First-principles data

Compound	Space group	System	Method	Remark	Result
As2Ga2In5P5	R3m	under 3 GPa pressure	GGA-PBEsol	-	wavenumber of the lowest-lying optical phonon at the Brillouin zone centre (negative if imaginary) 28.27 cm-1
N2TiVW2	Imm2	-	vdW-DF3-opt2	-	heat of formation -0.78 eV per atom
I4InLi2Na	P2/m	-	PET-MAD-S 1.6 (machine-learned potential)	without LO-TO splitting	highest phonon wavenumber at q = 0 (without LO–TO splitting) 229 cm-1
AgNa2P	Cmcm	-	TASK	-	harmonic average of the effective mass of holes over crystal directions 0.768 m_0